Within r2SCAN meta-GGA, the (010) surface of Rh2Ni (Pmmn) (9.2 Å film) (remark: doubtful) is found to have a magnetic moment of 0.71 μB/atom.

Hf3Cr2FeAu3Si6 (F222) was studied in GGA-PBEsol, where its magnetic moment equals 0.29 μB/atom.

orthorhombic MgCu₃O₄ (magnesium copper oxide) (No. 65) was studied in r2SCAN meta-GGA, where its magnetic moment equals 0.33 μB/atom.

Within N12, orthorhombic Co-Ni-Cu compound Co₃NiCu₃ (No. 42) is found to have a magnetic moment of 0.69 μB/atom.